Simulation summary

Formula  Symmetry  Functional  Remark  Highest zone-center phonon [cm⁻¹]
Mg₂Ge₃O₈  C2/m  rigid-ion Morse (force field)  without LO-TO splitting  900
CdSb₄  P2₁/c  PET-MAD-S 1.6 (machine-learned potential)  without LO-TO splitting  171